First-principles data

Formula  Space group  System  Functional  Remark  Result
dissociative attachment process e + BH(OH)₂ → H⁻ + B(OH)₂ in the gas phase  -  -  B2GP-PLYP-D3(BJ)//ωB97X-D3(BJ)  not checked against measurements  thermochemical onset at 0 K 3.94 eV
O vacancy near the interface of monoclinic-phase HfO₂(001) on an amorphous SiO₂ layer  -  0.5 Å into the monoclinic HfO2 from interface 2, at a site bonded to 2 Hf + 1 Si  r2SCAN meta-GGA  one site in one model; the same calculation in HSE06 missed its lab check  U_eff (q = -1) 0.59 eV
monoclinic ordered Hf₀.₅Zr₀.₅O₂  No. 7  Al(Zr)-v(O) associate, polar orthorhombic phase, Hf and Zr in alternate (001) planes, charge +2, spin 1/2, on the O site with 2 Hf and 2 Zr at a mean 2.19 Å, about C1 symmetry, nucleus: O with 2 Zr at 2.04 to 2.29 Å and 1 Hf at 2.07 Å, 2.61 Å from the atom with the most spin  DD-PBE0 on HSE06 geometries  -  ¹⁷O Fermi contact term -15.3 MHz; anisotropic part b of the ¹⁷O hyperfine interaction (A∥ = a_iso + 2b) -12.1 MHz; ¹⁷O CQ 1.65 MHz; Voronoi atomic spin population ρ 0.069 electrons
amorphous mixed oxide of indium, gallium and zinc in the atomic proportions 1:3:2  -  Ga atom (bonded to 4 O; 3.22 Å from the defect) at an O vacancy (charge 0; the missing O was bonded to 2 In and 1 Ga; nearest metals In at 1.6 Å, Ga at 1.9 Å, In at 2.0 Å, Ga at 3.2 Å and Ga at 3.2 Å)  r2SCAN meta-GGA  such values missed their lab check; a learned potential made the glass  quadrupole interaction constant C_Q of the ⁷¹Ga nucleus 22.8 MHz; asymmetry ηQ of the quadrupole coupling tensor 0.86
AlH(CH₃)₂ adspecies on the Al termination of CuAl₂(001) (theta phase)  -  -  rev-vdW-DF2  this method missed its lab check on binding energies  ΔG_ads (harmonic approximation, 200 °C, 10 Pa) -0.23 eV; ΔG_ads (harmonic approximation, 300 °C, 10 Pa) 0.02 eV; ΔG_ads (harmonic approximation, 400 °C, 10 Pa) 0.28 eV
fluorine incorporated in place of oxygen in an amorphous oxide of In, Ga and Zn in the atomic ratio 2:3:1  -  average of 8 sites where the defect anion has 1 In and 1 Ga neighbors, Fermi level at the CBM, relative to ½F₂ and ½O₂  HSE06 hybrid DFT  a learned potential made the glass; not checked against measurements; some of its traps are shallow in r2SCAN, and may ionise in a larger cell  E^f (q = -1) 0.89 eV
zinc blende InAs  -  Ru(In) defect  HSE06 hybrid DFT  a further charge may be stable; this method missed its lab check  most positive stable charge 1 e; lowest thermodynamically stable charge state 0.00 e
isolated Mo adatom on Ta(110) with 25% Bi in the top layer  -  -  r2SCAN+rVV10  this method missed its lab check on metal adatoms; the adatom is metastable, as it's lower once it enters or rearranges the surface; the adatom is partly embedded, or the surface buckles under it; the added element's arrangement is assumed  adsorption energy relative to the free atom (negative = bound) -4.098 eV